We ran r2SCAN molecular dynamics on the recoil ejection of O from the surface of rearranged form of bare monoclinic HfO2(001) (kick 25° from the outward normal at a random open azimuth to the O atom, which has 2 O-Hf bonds to the surface and is outermost, 1.06 nm² cell at 0 K, one trajectory after a recoil of 10.83 eV) and found that its greatest force pulling the O back is 6.14 eV/Å, its rise of the O at the greatest force is 0.80 Å, its angle of its flight from the normal (as the O comes clear) is 47 degrees, its kinetic energy of its lateral motion (as the O comes clear) is 0.59 eV, its kinetic energy of the slab (as the O comes clear) is 0.12 eV and its largest displacement in the slab (as the O comes clear) is 0.19 Å.

We ran r2SCAN molecular dynamics on the recoil ejection of O from the surface of bare α-quartz SiO2(0001), closed by siloxane bridges (kick 25° from the outward normal at a random open azimuth to the O atom, which has 2 O-Si bonds to the surface and is outermost, 1.44 nm² cell at 0 K, one trajectory after a recoil of 11.57 eV) and found that its greatest force pulling the O back is 7.61 eV/Å, its rise of the O at the greatest force is 0.87 Å, its angle of its flight from the normal (as the O comes clear) is 39 degrees, its kinetic energy of its lateral motion (as the O comes clear) is 0.53 eV, its kinetic energy of the slab (as the O comes clear) is 1.17 eV and its largest displacement in the slab (as the O comes clear) is 0.68 Å.